Computed values

Task: estimate the DFT (PBEsol) result for the Re_Hg defect in zinc blende HgSe [F4̄3m] (1 out of 16) (remark: doubtful: the moment doesn't fit the electron count, so bands are partly filled on this k-mesh).
Answer: total spin magnetic moment of the cell 0.680 μ_B and maximum site-projected spin moment 0.138 μ_B

Task: estimate the DFT (PBEsol) result for a neutral P vacancy in K3BP2 [C2/c] (24-atom cell).
Answer: total spin magnetic moment of the cell 1 μ_B and maximum site-projected spin moment 0.109 μ_B